Simulation summary

When GeTaS2 (P63/mmc) is calculated with r2SCAN meta-GGA, the color coordinate L* is 72, the a* value is 0.00, the CIELAB yellow-blue coordinate b* is 9 and the C* is 9.

We ran HSE06 hybrid DFT on Cu2ReCl6 (R-3) and found that its theoretical band-gap energy is 2.1 eV.

We ran HSE06 hybrid DFT on orthorhombic Na2Eu(CO3)F3 (Pbca) and found that its theoretical band-gap energy is 3.1 eV.

We ran r2SCAN meta-GGA on Li2CuHgF6 (P21/c) and found that its minimum lithium–fluorine bond distance d_min is 1.88 Å, its minimum copper–fluorine bond distance d_min is 1.90 Å and its minimum mercury–fluorine bond distance d_min is 2.27 Å.

We ran r2SCAN meta-GGA on Sc3AgC (R-3c) and found that its average imaginary part of the interband relative permittivity (800–2500 nm) is 18.

When Y4SiN3 (P63/mmc) is calculated with r2SCAN meta-GGA, the unscreened Drude plasma frequency ħω_p is 3.09 eV, the minimum unscreened ħω_p over polarizations is 1.32 eV, the lowest plasmon energy is 13.15 eV, the plasmonic quality factor −ε1/ε2 at 633 nm is 0.23, the solar absorptance at zero transmittance is 54 % and the T_vis of a 10 nm film is 58 %.

We ran r2SCAN meta-GGA on tetragonal Ir2AuB2 (I4/mmm) and found that its Ir-5d N(EF) per eV per Ir atom is 0.35, its Au-5d N(EF) per eV per Au atom is 0.12 and its B-2p N(EF) per eV per B atom is 0.11.

We ran r2SCAN+rVV10 on Cs2IrBr2F4 (I4/mmm) and found that its valence band effective density of states Nv at room temperature is 1.2e+20 per cm³, its separation of the two highest valence bands in the VBM spin channel is 0.00 eV and its splitting between the highest spin-up and highest spin-down valence states is 0.19 eV.

We ran r2SCAN meta-GGA on cubic ScFeZn4 (F-43m) and found that its average QTAIM atomic volume of Sc is 11.3 Å³, its average QTAIM atomic volume of Fe is 16.6 Å³ and its average QTAIM atomic volume of Zn is 15.1 Å³.

We ran r2SCAN meta-GGA on orthorhombic Hf4C2As (Cmcm) and found that its electron population outside the atomic regions per formula unit is 0.04.

We ran r2SCAN meta-GGA on tetragonal La2IrPd3Sn4 (P-4m2) and found that its hyperbolic bandwidth is 0.00 eV and its average imaginary part of the interband relative permittivity (800–2500 nm) is 31.

When monoclinic CaMgCu (P21/c) is calculated with r2SCAN meta-GGA, the unsigned quadrupole coupling constant (QCC) of Mg is 4.90 MHz, the max. NQR freq. (Mg) is 1.34 MHz, the Vzz at the Cu nucleus is -2.50 ×10²¹ V/m², the asymmetry parameter η of the Cu EFG tensor is 0.39, the unsigned quadrupole coupling constant (QCC) of Cu is 13.3 MHz and the max. NQR freq. (Cu) is 6.82 MHz.

When tetragonal Mg14CoMnO16 (P4/mmm) is calculated with r2SCAN+U, the rigidity modulus is 125 GPa, the E is 300 GPa, the transverse contraction ratio is 0.20, the crystallographic density Dx is 3.90 g/cm^3, the bulk modulus under hydrostatic loading is 168 GPa and the universal anisotropy index (5G_V/GR + KV/KR − 6) is 0.16.

When PdCr2S4 (Fd-3m) is calculated with r2SCAN meta-GGA, the Re(ε) at 633 nm is 8.1 and the ε2 at 633 nm is 5.7.

When TmAuIn (P-62m) is calculated with r2SCAN meta-GGA, the E_form is -0.9 eV per atom.

When C10H16N2O4 (P21) is calculated with r2SCAN+rVV10, the theoretical band-gap energy is 3.8 eV.